Calculated properties

r2SCAN+rVV10 run on TaCl5 adsorbed on hydroxylated monoclinic HfO2(-111), with 2.3 terminal OH and 2.3 bridging OH per nm², coverage 0.76 per nm², intact (remark: a bond of the surface opens) finished: shortest Cl-Hf bond length between adsorbate and surface = 2.62 Å, shortest Ta-O bond length between adsorbate and surface = 1.87 Å, length of the shortest O-H···Cl H-bond, measured from the surface H atom to the acceptor = 2.18 Å, largest-magnitude change in Ta-Cl bond length on adsorption (signed) = 0.212 Å